Relaxed structures from a DFT study of C on As's site at the As core of the 90° Shockley partial in BAs (F-43m)

They can include metastable forms and reference structures, such as a clean host or a free molecule. Learned potentials proposed many of the starting structures, and made any amorphous part.

The defect in the dipole's cell (As287B288C, charge -2, net moment 1 μB), relaxed in r2SCAN:
576
Lattice="16.5858 -16.6472 0.0114 18.557 16.6472 -0.0169 0 0 13.5337" pbc="T T T"
As 17.329 -14.208 0.034
B 19.241 -13.496 0.029
As 13.279 -11.457 0.024
As 19.154 -11.423 0.019
B 15.233 -10.747 0.023
B 21.071 -10.699 0.011
As 9.281 -8.692 0.017
As 15.201 -8.663 0.016
As 21.045 -8.644 0.006
B 11.253 -7.972 0.004
B 17.16 -7.969 0.013
As 17.181 -5.891 0.011
B 7.257 -5.176 0.011
B 13.263 -5.179 0.009
B 19.145 -5.201 0.006
B 24.943 -5.233 0.001
As 24.983 -3.176 -0.002
As 30.63 -3.207 0.021
As 7.191 -3.083 0.006
As 13.343 -3.091 0.009
As 19.23 -3.127 0.005
B 3.215 -2.433 0.031
B 15.358 -2.416 0.009
B 26.873 -2.285 0.029
As 15.578 -0.341 0.024
B 17.566 0.347 0.008
B 0.991 0.351 0.049
As 17.794 2.421 0.007
As 29.978 2.359 0.035
As 6.492 2.489 0.009
As 12.062 2.556 0.022
B 25.817 3.025 -0.003
B 19.785 3.111 0.004
B 31.925 3.109 0.024
B 13.999 3.18 0.006
As 25.842 5.126 -0.002
As 14.074 5.231 0.004
As 19.889 5.187 0.004
B 27.835 5.83 0.006
B 16.019 5.905 0.003
B 21.873 5.867 0.005
As 16.051 7.965 0.004
As 21.906 7.954 0.005
B 12.191 8.642 -0.003
B 23.876 8.645 0.006
B 17.993 8.659 0.003
As 12.181 10.678 0.002
As 17.975 10.731 0.006
As 23.86 10.743 0.004
B 14.098 11.387 0.005
B 19.914 11.429 0.006
As 19.837 13.505 0.011
B 15.931 14.179 0.017
C 26.869 -0.66 0.062
As 32.275 -0.386 0.063
As 2.991 -0.341 0.074
B 30.272 0.286 0.085
B 6.744 0.393 0.081
B 11.603 0.571 0.297
B 9.95 0.566 0.993
B 26.339 0.1 1.376
As 9.326 2.543 1.526
As 10.304 -3.01 1.591
As 24.311 -0.423 1.634
As 26.768 2.221 1.645
B 7.364 5.977 1.64
As 14.411 -14.221 1.725
B 16.335 -13.504 1.724
As 16.238 -11.431 1.714
As 22.043 -11.392 1.693
B 12.254 -10.792 1.713
B 18.174 -10.73 1.709
As 12.237 -8.68 1.702
As 18.141 -8.658 1.704
As 23.935 -8.636 1.673
B 8.291 -7.974 1.709
B 14.211 -7.973 1.709
B 20.083 -7.957 1.698
B 25.875 -7.982 1.687
As 14.232 -5.877 1.707
As 20.104 -5.892 1.696
As 25.876 -5.948 1.688
As 8.291 -5.847 1.698
B 27.802 -5.287 1.685
B 16.215 -5.195 1.705
B 22.053 -5.207 1.687
B 10.28 -5.13 1.65
As 27.796 -3.252 1.676
As 4.244 -3.107 1.724
As 16.301 -3.114 1.707
As 22.127 -3.144 1.687
B 29.705 -2.565 1.736
B 24.075 -2.479 1.679
B 6.2 -2.368 1.733
B 12.387 -2.355 1.682
B 18.293 -2.427 1.7
As 18.499 -0.354 1.697
B 20.511 0.333 1.679
B 33.242 0.341 1.719
B 14.694 0.365 1.724
As 14.899 2.442 1.7
As 20.751 2.403 1.688
As 3.642 2.455 1.714
B 28.87 2.961 1.7
B 16.862 3.125 1.699
B 22.787 3.062 1.687
B 5.518 3.198 1.691
B 11.176 3.311 1.682
As 28.83 5.099 1.7
As 16.964 5.197 1.695
As 22.86 5.154 1.691
As 11.203 5.315 1.688
B 24.862 5.821 1.701
B 13.14 5.943 1.692
B 18.927 5.888 1.694
As 24.878 7.942 1.698
As 13.157 7.981 1.694
As 18.965 7.964 1.696
B 15.09 8.66 1.696
B 20.925 8.657 1.695
As 15.072 10.713 1.699
As 20.91 10.741 1.699
B 16.994 11.419 1.699
B 22.865 11.451 1.698
As 16.921 13.486 1.703
B 18.832 14.197 1.702
As 18.623 16.289 1.71
As 29.449 -0.544 1.846
As 12.729 -0.283 1.767
B 3.966 0.374 1.778
As 6.034 -0.268 1.872
As 9.845 -0.238 3.029
As 27.128 -0.591 3.211
B 8.349 3.282 3.248
B 9.405 -2.301 3.292
As 8.331 5.306 3.31
As 17.335 -14.205 3.417
B 19.244 -13.49 3.414
As 13.288 -11.452 3.404
As 19.156 -11.421 3.401
B 15.24 -10.743 3.404
B 21.076 -10.711 3.392
As 9.279 -8.698 3.397
As 15.207 -8.662 3.398
As 21.047 -8.651 3.388
B 11.249 -7.962 3.388
B 17.165 -7.966 3.395
B 22.98 -7.958 3.371
As 17.188 -5.89 3.392
As 22.993 -5.91 3.378
As 11.257 -5.841 3.37
B 24.936 -5.254 3.377
B 13.252 -5.163 3.398
B 19.151 -5.196 3.388
B 7.309 -5.117 3.399
As 24.973 -3.21 3.376
As 30.652 -3.216 3.423
As 13.311 -3.066 3.406
As 19.242 -3.124 3.387
As 7.297 -2.978 3.396
B 26.915 -2.589 3.393
B 3.199 -2.436 3.409
B 15.342 -2.409 3.402
B 21.211 -2.438 3.38
As 21.438 -0.369 3.37
As 32.37 -0.374 3.421
As 2.974 -0.342 3.426
As 15.555 -0.334 3.437
B 17.566 0.35 3.405
B 23.44 0.275 3.371
B 30.423 0.296 3.421
B 0.998 0.353 3.411
B 11.788 0.396 3.441
As 23.746 2.335 3.392
As 17.799 2.422 3.389
As 29.996 2.362 3.39
As 12.025 2.484 3.369
As 6.469 2.559 3.397
B 25.841 2.923 3.39
B 13.974 3.145 3.388
B 19.792 3.11 3.38
B 31.937 3.118 3.392
As 25.858 5.075 3.393
As 14.062 5.213 3.383
As 19.895 5.189 3.382
B 27.841 5.819 3.39
B 16.012 5.892 3.386
B 21.882 5.869 3.38
B 10.25 5.98 3.37
As 10.251 8.008 3.377
As 16.046 7.956 3.386
As 21.915 7.962 3.384
B 12.191 8.663 3.381
B 17.99 8.653 3.388
B 23.892 8.663 3.386
As 12.182 10.705 3.383
As 17.972 10.725 3.39
As 23.887 10.776 3.386
B 14.11 11.384 3.401
B 19.909 11.425 3.39
As 19.83 13.501 3.392
B 15.953 14.181 3.4
B 6.923 0.563 3.699
B 8.569 0.558 4.404
As 9.188 2.525 4.926
As 10.291 -3.01 5.042
As 24.394 -0.485 5.049
B 7.372 5.964 5.027
As 14.404 -14.222 5.111
B 16.332 -13.506 5.109
As 16.237 -11.433 5.099
As 22.04 -11.384 5.091
B 12.279 -10.761 5.093
B 18.173 -10.732 5.094
As 12.251 -8.664 5.081
As 18.138 -8.661 5.088
As 23.94 -8.641 5.058
B 8.289 -7.981 5.088
B 14.22 -7.965 5.087
B 20.079 -7.963 5.08
B 25.875 -7.969 5.075
As 8.29 -5.855 5.086
As 14.239 -5.877 5.083
As 20.099 -5.9 5.078
As 25.878 -5.934 5.079
B 27.814 -5.283 5.096
B 16.221 -5.194 5.083
B 22.044 -5.217 5.071
B 10.274 -5.132 5.067
As 22.124 -3.162 5.07
As 27.811 -3.25 5.106
As 4.225 -3.126 5.092
As 16.309 -3.117 5.082
B 24.064 -2.499 5.07
B 29.687 -2.506 5.102
B 6.158 -2.372 5.087
B 18.298 -2.426 5.076
B 12.337 -2.35 5.119
As 18.508 -0.352 5.078
As 29.562 -0.406 5.105
B 20.494 0.338 5.057
B 27.564 0.268 5.112
B 33.279 0.343 5.11
B 3.845 0.37 5.134
B 14.577 0.371 5.141
As 26.984 2.293 5.092
As 14.883 2.442 5.087
As 20.741 2.408 5.07
As 3.638 2.461 5.097
B 16.858 3.12 5.078
B 22.764 3.079 5.064
B 28.952 3.058 5.09
B 5.521 3.217 5.094
B 11.127 3.182 5.056
As 11.174 5.243 5.057
As 16.962 5.195 5.078
As 22.853 5.161 5.071
As 28.878 5.15 5.081
B 24.856 5.819 5.072
B 13.118 5.911 5.072
B 18.928 5.883 5.075
As 24.877 7.938 5.074
As 13.143 7.965 5.074
As 18.964 7.96 5.078
B 15.086 8.64 5.079
B 20.924 8.65 5.077
As 15.074 10.692 5.083
As 20.906 10.733 5.079
B 16.995 11.414 5.084
B 22.858 11.437 5.078
As 16.93 13.486 5.09
B 18.844 14.197 5.091
As 18.661 16.293 5.104
As 5.798 -0.288 5.179
As 12.497 -0.259 5.239
As 8.675 -0.268 6.409
B 9.135 -2.332 6.667
As 21.4 -0.369 6.747
B 23.394 0.279 6.693
As 23.729 2.344 6.74
B 8.346 3.261 6.66
As 8.322 5.289 6.713
B 10.249 5.955 6.745
As 10.251 7.988 6.75
As 17.331 -14.207 6.807
B 19.242 -13.495 6.8
As 13.285 -11.451 6.79
As 19.155 -11.424 6.787
B 15.237 -10.742 6.791
B 21.07 -10.701 6.778
As 9.28 -8.697 6.782
As 15.203 -8.66 6.783
As 21.043 -8.647 6.773
B 11.253 -7.974 6.77
B 17.162 -7.967 6.78
B 22.978 -7.959 6.754
As 11.27 -5.864 6.751
As 17.182 -5.89 6.777
As 22.99 -5.912 6.761
B 24.933 -5.258 6.775
B 7.257 -5.178 6.778
B 13.263 -5.18 6.775
B 19.145 -5.2 6.77
As 24.964 -3.213 6.773
As 30.646 -3.221 6.78
As 7.19 -3.084 6.773
As 13.342 -3.091 6.774
As 19.231 -3.127 6.769
B 26.902 -2.592 6.823
B 3.217 -2.433 6.802
B 15.357 -2.417 6.772
B 21.199 -2.441 6.756
As 32.361 -0.377 6.793
As 15.576 -0.341 6.783
B 17.563 0.348 6.762
B 30.416 0.296 6.794
B 1.004 0.352 6.835
As 17.794 2.421 6.769
As 29.992 2.363 6.797
As 6.492 2.489 6.776
As 12.062 2.557 6.787
B 25.819 2.967 6.759
B 19.786 3.111 6.763
B 31.934 3.12 6.791
B 13.998 3.183 6.771
As 25.848 5.095 6.759
As 14.073 5.235 6.769
As 19.891 5.186 6.767
B 27.837 5.822 6.767
B 16.019 5.904 6.77
B 21.876 5.864 6.766
As 16.051 7.964 6.773
As 21.907 7.95 6.769
B 12.19 8.649 6.769
B 23.879 8.635 6.769
B 17.993 8.658 6.771
As 12.182 10.688 6.778
As 17.976 10.729 6.776
As 23.861 10.738 6.769
B 14.107 11.378 6.768
B 19.915 11.428 6.775
As 19.84 13.505 6.783
B 15.946 14.178 6.78
As 2.997 -0.34 6.854
B 6.742 0.393 6.851
As 27.147 -0.596 7.029
B 11.603 0.572 7.062
B 9.951 0.566 7.758
As 9.327 2.543 8.292
As 23.932 -8.646 8.44
B 10.28 -5.132 8.417
As 10.304 -3.011 8.357
B 12.387 -2.356 8.448
As 29.43 -0.551 8.361
As 24.203 -0.408 8.427
B 20.449 0.335 8.436
B 22.772 3.07 8.449
B 11.177 3.311 8.448
B 7.363 5.971 8.407
As 14.399 -14.223 8.499
B 16.328 -13.507 8.495
As 16.234 -11.434 8.482
As 22.041 -11.396 8.46
B 12.25 -10.795 8.479
B 18.17 -10.734 8.477
As 12.234 -8.682 8.469
As 18.137 -8.662 8.47
B 8.29 -7.978 8.474
B 14.209 -7.975 8.475
B 20.078 -7.962 8.465
B 25.875 -7.999 8.455
As 25.872 -5.973 8.459
As 14.229 -5.88 8.473
As 20.096 -5.897 8.462
As 8.29 -5.849 8.464
B 27.801 -5.312 8.499
B 16.212 -5.197 8.47
B 22.044 -5.217 8.454
As 27.791 -3.287 8.524
As 22.111 -3.15 8.452
As 4.245 -3.109 8.492
As 16.294 -3.116 8.472
B 29.692 -2.573 8.472
B 24.063 -2.493 8.461
B 6.2 -2.369 8.502
B 18.282 -2.428 8.461
As 18.465 -0.353 8.463
As 12.729 -0.283 8.531
B 33.217 0.339 8.502
B 14.695 0.364 8.487
As 26.728 2.287 8.511
As 14.899 2.442 8.464
As 20.734 2.404 8.454
As 3.641 2.453 8.484
B 28.862 2.962 8.478
B 16.862 3.124 8.463
B 5.518 3.195 8.459
As 28.822 5.1 8.465
As 16.964 5.196 8.461
As 22.854 5.156 8.457
As 11.203 5.315 8.454
B 24.861 5.805 8.469
B 13.14 5.944 8.46
B 18.927 5.887 8.46
As 24.879 7.933 8.463
As 13.155 7.983 8.465
As 18.965 7.964 8.463
B 15.088 8.66 8.465
B 20.925 8.656 8.461
As 15.069 10.715 8.47
As 20.91 10.74 8.466
B 16.992 11.419 8.468
B 22.865 11.448 8.464
As 16.917 13.487 8.474
B 18.828 14.197 8.474
As 18.609 16.288 8.495
As 6.034 -0.268 8.644
B 26.172 0.265 8.617
B 3.966 0.373 8.554
As 9.847 -0.238 9.795
B 8.35 3.28 10.016
B 22.968 -7.979 10.138
As 22.971 -5.94 10.144
As 11.256 -5.843 10.137
B 24.911 -5.315 10.144
As 24.923 -3.297 10.144
As 19.221 -3.132 10.15
B 21.182 -2.447 10.142
B 9.406 -2.301 10.058
As 21.339 -0.372 10.131
B 23.293 0.291 10.102
As 12.026 2.484 10.136
B 19.784 3.113 10.148
As 14.062 5.21 10.149
As 19.892 5.191 10.15
As 8.331 5.303 10.078
B 21.878 5.873 10.148
B 10.25 5.975 10.139
As 10.25 7.999 10.148
As 17.327 -14.209 10.187
B 19.239 -13.495 10.182
As 13.271 -11.465 10.172
As 19.15 -11.428 10.169
B 15.228 -10.753 10.171
B 21.07 -10.721 10.159
As 9.276 -8.699 10.166
As 15.199 -8.669 10.165
As 21.037 -8.665 10.155
B 11.246 -7.965 10.155
B 17.158 -7.974 10.162
As 17.179 -5.897 10.159
B 13.251 -5.165 10.165
B 19.14 -5.204 10.154
B 7.309 -5.118 10.166
As 30.625 -3.2 10.19
As 13.309 -3.067 10.173
As 7.298 -2.979 10.163
B 26.82 -2.597 10.22
B 3.196 -2.438 10.178
B 15.339 -2.41 10.169
As 32.237 -0.389 10.164
As 2.963 -0.345 10.201
As 15.547 -0.334 10.207
B 17.55 0.349 10.176
B 30.179 0.283 10.174
B 0.977 0.35 10.19
B 11.79 0.396 10.208
As 23.704 2.348 10.167
As 17.793 2.422 10.157
As 29.942 2.358 10.168
As 6.47 2.558 10.164
B 25.806 2.963 10.23
B 13.976 3.143 10.154
B 31.907 3.1 10.163
As 25.84 5.095 10.191
B 27.832 5.817 10.163
B 16.012 5.892 10.153
As 16.045 7.957 10.154
As 21.914 7.964 10.15
B 12.19 8.654 10.162
B 17.989 8.654 10.155
B 23.891 8.663 10.15
As 12.177 10.692 10.179
As 17.97 10.726 10.159
As 23.888 10.776 10.15
B 14.095 11.393 10.167
B 19.907 11.424 10.157
As 19.826 13.5 10.162
B 15.927 14.181 10.163
As 26.519 -0.598 10.505
B 6.927 0.561 10.466
B 8.571 0.557 11.171
As 24.226 -0.563 11.682
As 9.189 2.524 11.694
As 12.245 -8.671 11.849
As 23.937 -8.646 11.827
B 20.072 -7.971 11.847
B 25.873 -7.978 11.846
As 20.087 -5.911 11.845
B 22.029 -5.237 11.835
B 10.274 -5.131 11.834
As 22.08 -3.188 11.832
As 10.292 -3.01 11.809
B 24.016 -2.575 11.819
B 18.292 -2.428 11.846
B 20.466 0.341 11.834
As 20.727 2.412 11.843
B 16.857 3.12 11.848
B 22.746 3.088 11.841
B 11.128 3.181 11.824
As 11.175 5.241 11.826
As 16.962 5.195 11.846
As 22.846 5.172 11.843
B 13.12 5.904 11.84
B 18.927 5.884 11.844
B 7.37 5.96 11.795
As 13.145 7.954 11.844
As 18.964 7.96 11.845
As 24.871 7.954 11.845
B 15.082 8.645 11.846
B 20.923 8.651 11.845
As 20.905 10.734 11.846
B 22.857 11.437 11.843
As 14.38 -14.228 11.878
B 16.318 -13.516 11.875
As 16.227 -11.441 11.866
As 22.038 -11.387 11.858
B 12.265 -10.772 11.862
B 18.165 -10.74 11.861
As 18.132 -8.668 11.855
B 8.288 -7.978 11.857
B 14.215 -7.97 11.855
As 8.29 -5.853 11.854
As 14.235 -5.88 11.851
As 25.871 -5.947 11.851
B 27.794 -5.269 11.882
B 16.217 -5.198 11.851
As 27.764 -3.224 11.913
As 4.225 -3.127 11.858
As 16.305 -3.119 11.851
B 29.649 -2.507 11.876
B 6.159 -2.373 11.853
B 12.338 -2.35 11.888
As 18.49 -0.353 11.854
As 29.38 -0.442 11.936
As 5.8 -0.289 11.944
B 33.165 0.334 11.875
B 3.847 0.369 11.898
B 14.576 0.371 11.913
As 26.947 2.255 11.942
As 14.883 2.441 11.856
As 3.638 2.459 11.862
B 28.915 3.038 11.876
B 5.521 3.215 11.861
As 28.858 5.138 11.855
B 24.845 5.848 11.853
As 15.067 10.703 11.851
B 16.988 11.419 11.85
As 16.913 13.493 11.856
B 18.829 14.197 11.855
As 18.601 16.286 11.866
As 12.496 -0.259 12.009
B 27.362 0.112 12.277
As 8.676 -0.267 13.175
B 9.136 -2.331 13.433
B 8.346 3.26 13.427
B 22.981 -7.951 13.521
As 11.271 -5.862 13.519
As 22.996 -5.9 13.527
B 21.201 -2.446 13.527
As 21.43 -0.375 13.49
B 23.463 0.292 13.46
As 23.746 2.362 13.501
As 8.322 5.289 13.481
B 10.248 5.955 13.515
As 10.25 7.987 13.519
